Si vacancy with added H near the interface of SiO2 on 4H-SiC(11-20), depth 2.3 Å in 4H-SiC, interface 1
functional: HISS
remark: one site in one model; the passivant doesn't stay bonded at the defect; the defect moves or rebonds away from this site; its rebonding leaves an atom further out short of a bond; its depth differs with its charge; the same calculation in HSE06 missed its lab check
Fermi level above the 4H-SiC VBM at which charge states +2 and +1 have equal formation energy: 0.93 eV
Fermi level above the 4H-SiC VBM at which charge states +1 and 0 have equal formation energy: 1.76 eV
Fermi level above the 4H-SiC VBM at which charge states 0 and -1 have equal formation energy: 2.48 eV